According to HSE, rhombohedral ScCuAl$_{4}$Ge$_{2}$ in R$\bar{3}$m has a DOS within ~0.2 eV of E$_{F}$ of 0.152 states/eV per atom.

According to HLE17, In7Bi2 in P-31m (remark: doubtful) has a DOS within ~0.2 eV of E$_{F}$ of 0.516 states/eV per atom.